Computed values

## V_Pd on PdSi(011) (MnP prototype, Si termination), ideal cut, lowest-energy termination
RPBE + transition-state theory with r²SCAN vibrations results
remark: the same calculation in r2SCAN missed its lab check on pure metals' adatoms; its lowest form is Si vacancy plus Si on Pd's site; a lower path may exist; this ideal face wouldn't be stable in equilibrium
log10 of the defect diffusion coefficient in cm²/s at 300 °C perpendicular to [100]: -10.4
log10(δD_s / cm³ s⁻¹) at 100 °C across [100], stoichiometric crystal: -25.7
log10(δD_s / cm³ s⁻¹) at 300 °C across [100], stoichiometric crystal: -20.2
log10(δD_s / cm³ s⁻¹) at 400 °C across [100], stoichiometric crystal: -18.6